Simulation summary

With HSE06+BSE, we obtain for a 2D slab of HfPtS3Se (Pm) (1 monolayer) an exciton binding energy (lowest direct state) of 0.644 eV and an optical gap (lowest bright exciton) of 1.331 eV.
Calculations on the (100) surface plane of CaRuCuSi2 (I-4m2) (6.0 Å thick film) with r²SCAN yield a ⟨dNN⟩ of 2.466 Å, a film thickness (nucleus to nucleus) of 4.400 Å and a shortest interatomic distance of 2.290 Å.
With LDA, we obtain for the (110) surface of Ru3RhAl4 (P4/mmm) (10.5 Å film) a theoretical band gap of 0.00 eV.
With HSEsol, we obtain for the (110) surface plane of Ag8Sb (I4/mmm) (12.3 Å thick film) a work function φ of 4.25 eV.
With PBEsol, we obtain for MnPt5 (Cmmm) a ΔHf of -0.21 eV atom⁻¹.
With MACE-MPA-0 (machine-learned potential), we obtain for the (110) surface plane of La2Rh2Au (Cmmm) (3.8 Å thick film) an E_surf of 0.90 J/m^2.
With SevenNet-l3i5 (machine-learned potential), we obtain for BaMnP2Se8 (P-3) a bulk modulus of 7 GPa.
Calculations on the (11-20) surface plane of Zr4InGeN2 (P-6m2) (6.5 Å thick film) with MACE-MPA-0 (machine-learned potential) yield an E_surf of 1.54 J/m^2.
Calculations on Ag7In3 (C2/m) with PBEsol yield a mean atomic volume of 18.0 Å³ per atom.
With HSE06, we obtain for Cd_Ga in UGa3 (Pm-3m) (site fraction 1/24) (remark: doubtful: the result may have an error that comes from the set-up or the analysis) a largest local magnetic moment (spin contribution) of 2.338 μB.
Calculations on the (11-20) surface plane of CdZn2S2Te (P3m1) (10.2 Å thick film) with PBEsol yield an E_surf of 0.31 J/m^2.
With PBEsol, we obtain for Ti2RuFe2IrZnGa (I212121) a mean separation ⟨d⟩ between zinc and its 8 closest neighbors of 2.569 Å.